| Crystal | Symmetry | Method | Remark | Electron effective mass [m₀] |
|---|---|---|---|---|
| BaPbTi2O6 | P4/mmm | DFT-r2SCAN | doubtful | 0.69 |
| AlTaO4 | P-4m2 | DFT-PBEsol | doubtful | 0.79 |